lead(IV) sulfide (space group #140)
functional: HSE06
computed band gap: 0.51 eV

Gd2VO2Se2 (space group #166)
functional: r²SCAN
maximum local magnetic moment: 6.86 Bohr magnetons
magnetization: 0.00 T
ferromagnetic stabilization energy relative to the lowest competing magnetic order: -33 meV per magnetic atom

magnesium indium telluride (space group #166)
functional: r2SCAN+rVV10
magnetization M: 0.00 Bohr magnetons per atom

lithium thorium zirconium telluride (Li8Th3ZrTe12) (space group #5)
functional: r²SCAN
volumetric mass density: 5.64 g/cm³
ΔE vs. competing phases: 8 meV atom⁻¹
crystal binding energy relative to isolated atoms: 3.90 eV/atom

SnAs (space group Pbam)
functional: r2SCANh
computed band gap: 1.75 eV

copper zinc selenide (CuZn32Se32) (space group #160)
functional: r²SCAN
mean atomic volume: 22.7 A^3/atom

YBiOS2 (space group #129)
functional: HSE06
computed band gap: 1.14 eV

Lu2O2Te (space group #139)
functional: r²SCAN
magnetization M: 0.00 Bohr magnetons per atom

alpha-stannous oxide
functional: the study of doping limits (r2SCAN+rVV10, against HSE06's band edges)
n-type doping limit below the conduction band minimum: -0.64 eV
p-type Fermi level limit above Ev: -0.62 eV
min(n-type doping limit below CBM, p-type doping limit above VBM): -0.64 eV

SrLa5ZnW2O13Cl5 (space group #2), (100)-oriented surface
functional: r2SCAN+rVV10
surface energy γ: 0.72 J/m^2

lead platinum titanium oxide (Pb7PtTi16O40) (space group #38), (102)-oriented surface
functional: r²SCAN
surface energy γ: 0.72 J/m^2

ordered Cd0.5Zn0.5BeTe2 (space group #82)
functional: r²SCAN
mean atomic volume: 26.8 A^3/atom

NaSr2Zr5Zn14 (space group R3m)
functional: r2SCAN+rVV10
mean atomic volume: 20.2 A^3/atom

MgAuTe2 (space group P-3m1)
functional: r2SCAN+rVV10
formation energy: -0.32 eV/atom

cesium hafnium oxide (Cs2HfO3) (space group #64)
functional: r2SCAN+rVV10
volumetric mass density: 5.71 g/cm³
ΔE vs. competing phases: 99 meV atom⁻¹
crystal binding energy relative to isolated atoms: 5.46 eV/atom

Ce3O (space group P6322)
functional: r²SCAN
volumetric mass density: 7.23 g/cm³
ΔE vs. competing phases: 144 meV atom⁻¹
crystal binding energy relative to isolated atoms: 5.09 eV/atom
density of states at the Fermi level: 1.72 per eV per atom